When interstitial Ga in TaB2 in P6/mmm is calculated with RPBE on r²SCAN geometries (remark: not checked against measurements; it pushes an atom of B off its site), the Ga defect formation energy (reference: elemental bulk Ga) is 8.29 eV.
When Ir_{B} in hafnium diboride in P6/mmm, hexagonal (chemical-potential range limited by precipitation of the pure elements or by vacancies forming spontaneously, without other compounds as competing phases) is calculated with PBEsol on r²SCAN geometries (remark: not checked against measurements; may not be converged with the cell's size), the defect formation energy of dissolved Ir, Hf-rich chemical potentials, bulk Ir reference is 3.45 eV and the defect formation energy of dissolved Ir, B-rich chemical potentials, bulk Ir reference is 5.07 eV.
We ran PBE0-D3(BJ) on r²SCAN+rVV10 geometries on one NO molecule in amorphous SiO2 of ordinary density, built by bond switching (at one cell's lowest site, centred 2.8 Å from the nearest atom of the undisturbed glass, closest contact N to O 2.82 Å) (remark: not checked against measurements; the glass is a bond-switching model; the search can miss sites where the gas takes an electron or reacts) and found that its ΔE_sol (free gas → dissolved state, negative if exothermic) is -0.26 eV.
We ran r²SCAN+rVV10 on one H2O molecule in amorphous LaAlO3 (at one cell's lowest site, centred 2.26 Å from the nearest atom of the undisturbed glass, closest contact H to O 1.44 Å) (remark: not checked against measurements; a learned potential made the glass; for the intact gas, which may also react with the glass; a lower site may be missing) and found that its ΔE_sol (free gas → dissolved state, negative if exothermic) is -0.69 eV and its vibrational zero-point contribution to the solution energy E_sol is 0.12 eV.
When the V_C–B complex in Ta2AlC in P6_3/mmc, hexagonal (B adjacent to 6 Ta, counting the cost of creating the vacancy, α-rhombohedral boron as B source, pure C as sink for the removed atom) is calculated with PBEsol on rescaled r²SCAN geometries (remark: not checked against measurements), the energy of solution ΔE_sol (ZPE not included) is 0.22 eV.
We ran PBEsol on r²SCAN geometries on Cd_{V} in vanadium aluminium carbide in P6_3/mmc, hexagonal (remark: not checked against measurements) and found that its Cd impurity formation energy, referenced to bulk Cd and bulk V is 3.95 eV.
When Bi on Ta's site in Ta2C in P-3m1 (rich limits set by the pure elements or spontaneous vacancies, ignoring other compounds) is calculated with RPBE on r²SCAN geometries (remark: not checked against measurements), the defect formation energy of dissolved Bi, Ta-rich chemical potentials, bulk Bi reference is 5.29 eV and the defect formation energy of dissolved Bi, C-rich chemical potentials, bulk Bi reference is 4.30 eV.
When Hf_{Ti} in titanium silicocarbide in P6_3/mmc, hexagonal (most stable of the symmetry-inequivalent sites) is calculated with r2SCAN (remark: not checked against measurements), the Hf impurity formation energy, referenced to bulk Hf and bulk Ti is 0.23 eV.
We ran rev-vdW-DF2 on r²SCAN+rVV10 geometries on one He atom in a-La2O3 (most stable site in a single supercell, center 2.68 Å from the nearest unperturbed host atom, shortest guest–host distance d(He–O) = 2.75 Å) (remark: not checked against measurements; a learned potential made the glass) and found that its ΔE_sol (free gas → dissolved state, negative if exothermic) is 0.15 eV.
When Mn on C's site in HfC in Fm-3m (rich limits set by the pure elements or spontaneous vacancies, ignoring other compounds) is calculated with r2SCAN (remark: not checked against measurements), the defect formation energy of dissolved Mn, Hf-rich chemical potentials, bulk Mn reference is 5.14 eV and the defect formation energy of dissolved Mn, C-rich chemical potentials, bulk Mn reference is 6.58 eV.
When one boron atom captured by a single vacancy in nickel in Fm-3m, cubic (spin-polarized (FM), CN(B–Ni) = 8, incl. vacancy formation energy, B reference: α-rhombohedral B) is calculated with PBEsol on rescaled RPBE geometries (remark: not checked against measurements), the energy of solution ΔE_sol (ZPE not included) is 0.57 eV.
When Nb on Si's site in MoSi2 in I4/mmm is calculated with r2SCAN (remark: not checked against measurements; may not be converged with the cell's size), the Nb impurity formation energy, referenced to bulk Nb and bulk Si is 2.48 eV.
When Ga_{Nb} in Nb4N3 in I4/mmm, tetragonal (most stable of the symmetry-inequivalent sites) is calculated with PBEsol on r²SCAN geometries (remark: not checked against measurements), the Ga impurity formation energy, referenced to bulk Ga and bulk Nb is 2.75 eV.
When K_i in amorphous W50Si20N30 (geometry-optimized from the largest cavities, site average) is calculated with RPBE on r²SCAN geometries (remark: not checked against measurements; a learned potential made the glass), the formation energy in the K-rich limit (bulk K reference) is 3.17 eV.
We ran optB86b-vdW on r²SCAN geometries on La_{Pt} in platinum dialuminide in Fm-3m, cubic (chemical-potential range limited by precipitation of the pure elements or by vacancies forming spontaneously, without other compounds as competing phases) (remark: not checked against measurements) and found that its defect formation energy of dissolved La, Pt-rich chemical potentials, bulk La reference is 3.67 eV and its defect formation energy of dissolved La, Al-rich chemical potentials, bulk La reference is 1.02 eV.
We ran PBEsol on rescaled r²SCAN geometries on P trapped at a vacancy of Si in TiSi in Pnma (P next to 2 Si and 7 Ti, including the vacancy's formation, P taken from P2 gas, removed Si referred to the pure element) (remark: not checked against measurements) and found that its energy of solution ΔE_sol (ZPE not included) is -1.65 eV and its energy of solution corrected for zero-point vibrations using r2SCAN frequencies is -1.62 eV.